DFT results

TaW4 in P-1, no. 2 / HSE12s+SOC / calculated band gap Eg: 0.00 eV
GaOF in R3m, no. 160, under 6 GPa / HSE06+D3 / minimum optical phonon frequency ω_min at the Γ point (imaginary modes negative): 213.0 cm⁻¹
Sc2O2S in P-3m1 / r2SCAN / D_calc: 3.757 g/cm³ / mean nearest-neighbour distance: 2.233 Å / lattice parameter a: 3.541 Å / cell parameter along the c axis: 6.268 Å / mean distance between the scandium site and the 4 closest atoms: 2.122 Å
Cd2SnPbPAs3 in P1, no. 1 / PET-OMAD-S (machine-learned potential) / bulk modulus B0: 53 GPa
3R-molybdenum disulfide / PBE0 / calculated direct band gap: 3.026 eV
TiSi2S6 in P-31m, no. 162 / HSE06 / formation energy: -0.67 eV atom⁻¹
ZrHf2B6 in P6/mmm, no. 191 / r2SCAN / density of states N(E) averaged over approximately EF ± 0.2 eV: 0.091 states/eV per atom
Na2AgCuTe2 in P-6m2, no. 187 / PBEsol (remark: doubtful: the gap is so narrow that the bands may be inverted) / conduction-band effective mass: 0.05 mₑ